First-principles data

Compound, System, Method, Remark, Result
a parallel bilayer of CdBr2 in AbC AbC stacking, "sites lettered from the bottom, anions in capitals", rev-vdW-DF2, not checked against measurements, Ev vs. top-surface vacuum level -7.315 eV; E_CBM w.r.t. the vacuum above the top surface -4.408 eV
5-layer stack of H-MoTe2 in AbA BcB AbA CaC AbA stacking, "stacking sequence read from the bottom up, capital letters denote anions", LDA, not checked against measurements, Ev vs. top-surface vacuum level -4.972 eV; E_CBM w.r.t. the vacuum above the top surface -4.230 eV
a bilayer of WSiGeN4 (N-Ge-N-W-N-Si-N from the bottom) on MoSi2N4 in AbBcBbA BaAcAaB stacking, "sites lettered from the bottom, anions in capitals, strained to a common lattice", r2SCAN+rVV10, not checked against measurements, Ev(Γ) vs. top-surface vacuum level -4.746 eV; layer 1 character of the valence-band maximum (bottom layer = 1) 96 %; layer 2 character of the valence-band maximum (bottom layer = 1) 4 %; K-valley conduction band edge Ec relative to the vacuum level on the upper side -3.092 eV; layer-projected weight of the conduction band minimum (CBM) on layer 1 from the bottom 0.00 %; layer-projected weight of the conduction band minimum (CBM) on layer 2 from the bottom 100 %
single-layer TiOF₂ with the NbOI₂-type structure, structure relaxed starting from a polar configuration, r2SCAN+rVV10, not checked against measurements; the polar form is unstable; another form is lower than the polar one, Ev(Γ) vs. top-surface vacuum level -8.407 eV; conduction band edge at Γ with respect to the vacuum level above the slab -5.087 eV
"SnS₂ under PtSSe (S-Pt-Se from the bottom), AbC AcB-stacked bilayer", "stacking listed bottom to top, anions in uppercase, layers strained to a common in-plane lattice constant", HSE06 on r2SCAN+rVV10 geometries, not checked against measurements, "energy of the top of the valence band measured from the vacuum level on the upper side, at 0.31 of the distance from Γ to K -6.000 eV; layer 1 character of the valence-band maximum (bottom layer = 1) 14 %; layer 2 character of the valence-band maximum (bottom layer = 1) 86 %; E_CBM(M) − E_vac (top side) -4.159 eV; layer-projected weight of the conduction band minimum (CBM) on layer 1 from the bottom 96 %; layer-projected weight of the conduction band minimum (CBM) on layer 2 from the bottom 4 %"
4-layer stack of GaSe in AbbA CaaC AccA CbbC stacking, "stacking sequence read from the bottom up, capital letters denote anions", HSE06 on r2SCAN+rVV10 geometries, not checked against measurements, top of the valence band at 0.08 of the distance from Γ to M referred to the vacuum level above -5.744 eV; layer 1 character of the valence-band maximum (bottom layer = 1) 14 %; layer 2 character of the valence-band maximum (bottom layer = 1) 36 %; layer 3 character of the valence-band maximum (bottom layer = 1) 36 %; layer 4 character of the valence-band maximum (bottom layer = 1) 14 %; conduction band edge at Γ with respect to the vacuum level above the slab -3.609 eV
antiparallel bilayer of Bi2Se3 in AbCaB CbAcB stacking, "stacking sequence read from the bottom up, capital letters denote anions", rev-vdW-DF2, not checked against measurements, Ev vs. top-surface vacuum level -5.806 eV; E_CBM w.r.t. the vacuum above the top surface -5.254 eV
bilayer of MoSiGeN4 (N-Si-N-Mo-N-Ge-N from the bottom) on MoSi2N4 in AbBcBbA CbBaBbC stacking, "stacking listed bottom to top, anions in uppercase, layers strained to a common in-plane lattice constant", LDA, not checked against measurements, Ev vs. top-surface vacuum level -6.002 eV; E_CBM w.r.t. the vacuum above the top surface -4.490 eV
bilayer of GaSe-type In2SeTe (Se-In-In-Te from the bottom) in AbbA BaaB stacking, "stacking sequence read from the bottom up, capital letters denote anions", rev-vdW-DF2 with spin-orbit coupling, not checked against measurements, Ev(Γ) vs. top-surface vacuum level -4.993 eV; layer 1 character of the valence-band maximum (bottom layer = 1) 99 %; layer 2 character of the valence-band maximum (bottom layer = 1) 1 %; conduction band edge at Γ with respect to the vacuum level above the slab -4.515 eV; layer-projected weight of the conduction band minimum (CBM) on layer 1 from the bottom 38 %; layer-projected weight of the conduction band minimum (CBM) on layer 2 from the bottom 62 %
single NbOI₂-type layer of TaOClBr placed with Cl at the top and Br at the bottom, structure relaxed starting from a polar configuration, PBEsol, not checked against measurements; it has no polar well, Ev vs. top-surface vacuum level -5.709 eV; E_CBM w.r.t. the vacuum above the top surface -4.866 eV
bilayer of α-In2Se3-type In2Te3 (fourfold side down) on α-In2Se3-type In2Te3 (fourfold side up) in AcBbA CbBaC stacking, "stacking sequence read from the bottom up, capital letters denote anions", LDA, not checked against measurements, Ev vs. top-surface vacuum level -5.609 eV; E_CBM w.r.t. the vacuum above the top surface -5.197 eV
a 6-layer stack of WSe2 in AbA BcB AbA CaC AbA BcB stacking, "sites lettered from the bottom, anions in capitals", rev-vdW-DF2, not checked against measurements, Ev vs. top-surface vacuum level -5.124 eV; E_CBM w.r.t. the vacuum above the top surface -4.098 eV